{"formula": "Ga₂SbBi", "sg": "I-42d", "xc": "PET-MAD-S 1.6 (machine-learned potential)", "ΔHf [eV atom⁻¹]": -0.13}
{"formula": "LaTi₂CoIr", "sg": "Cmcm", "xc": "DFT-HSE06", "ΔHf [eV atom⁻¹]": -0.42}
{"formula": "WMoGeSi₃", "sg": "Cm", "xc": "r²SCAN+SOC", "remark": "doubtful: it includes the strain energy of another functional's geometry", "ΔHf [eV atom⁻¹]": -0.26}
{"formula": "ScZrRh₆", "sg": "P4/mmm", "xc": "DFT-PBEsol", "ΔHf [eV atom⁻¹]": -0.64}